Computed values

According to r²SCAN+rVV10, GeI2 (space group P63mc, #186) has an electron DOS effective mass of 0.44 m_0, an effective density of states in the conduction band at 300 K of 7.4e+18 per cm³, an energy difference between the first and second conduction bands of 0.03 eV, a mh* of 1.6 m_0, a hole density-of-states effective mass of 3.5 m_0 and a NV (300 K) of 1.7e+20 per cm³. At the DFT-r2SCAN level, Lu(SeO3)F (space group P21/m, #11) shows an electron DOS effective mass of 1.9 m_0, an effective density of states in the conduction band at 300 K of 6.5e+19 per cm³, an energy difference between the first and second conduction bands of 1.23 eV, a mh* of 2.3 m_0, a hole density-of-states effective mass of 5.3 m_0 and a NV (300 K) of 3e+20 per cm³. According to r²SCAN+rVV10, CuInGa4Te8 (space group P-42m, #111) has an electron DOS effective mass of 0.46 m_0, an effective density of states in the conduction band at 300 K of 7.8e+18 per cm³, an energy difference between the first and second conduction bands of 0.00 eV, a mh* of 0.58 m_0, a hole density-of-states effective mass of 2.2 m_0 and a NV (300 K) of 8.2e+19 per cm³. According to DFT-r2SCAN, Zn4MnOS4 (space group Cm, #8) has an electron DOS effective mass of 0.26 m_0, an effective density of states in the conduction band at 300 K of 3.4e+18 per cm³, a gap to the next-higher conduction band in the same spin channel of 1.14 eV, a mh* of 2.4 m_0, a hole density-of-states effective mass of 5.6 m_0 and a NV (300 K) of 3.3e+20 per cm³.